Simulation summary

Q: What does r2SCAN+rVV10 give for ordered MnCl$_{0.5}$I$_{2.5}$ (space group Amm2, orthorhombic)?
A: The V/N is 33.2 Å³ per atom.

Task: estimate the r2SCAN meta-GGA result for RaSr2Cd6As6 (space group P-31m).
Answer: V/N 27.0 Å³ per atom

Q: What does HSE06 hybrid DFT give for HfNiSiGe (space group Pm, monoclinic)?
A: The V/N is 14.9 Å³ per atom.

Q: What does r2SCAN+D3(BJ) give for HfNb$_{2}$Te$_{6}$ (space group C2/m, monoclinic)?
A: The V/N is 27.7 Å³ per atom.

Q: What does DFT (PBEsol) give for NaCuF$_{3}$ (space group Pnma, orthorhombic) (remark: doubtful: it relaxed to a cell whose proportions differ from the given one's by over 8%)?
A: The V/N is 11.5 Å³ per atom.

Task: estimate the r2SCAN meta-GGA result for La$_{4}$GeP$_{2}$ (space group Cmcm, orthorhombic).
Answer: V/N 30.1 Å³ per atom

Q: What does DFT (PBEsol) give for Mo$_{2}$WAl$_{3}$O$_{12}$ (space group C2/m, monoclinic)?
A: The V/N is 10.0 Å³ per atom.

Q: What does DFT (PBEsol) give for Hf2Ru (space group I4/mmm)?
A: The V/N is 17.9 Å³ per atom.

Task: estimate the DFT (PBEsol) result for La$_{2}$AgAs$_{2}$S (space group C2/m, monoclinic).
Answer: V/N 24.3 Å³ per atom

Task: estimate the DFT (PBEsol) result for SNAS (Sr$_{3}$Al$_{3}$Si$_{2}$NbO$_{14}$).
Answer: V/N 12.7 Å³ per atom

Task: estimate the MACE-MPA-0 (machine-learned potential) result for Pb$_{4}$Zn$_{3}$SnSe$_{4}$Te$_{4}$ (space group C2/m, monoclinic).
Answer: V/N 29.2 Å³ per atom

Task: estimate the DFT (PBEsol) result for Sc$_{8}$Sn$_{3}$Bi (space group I4mm, tetragonal).
Answer: V/N 23.2 Å³ per atom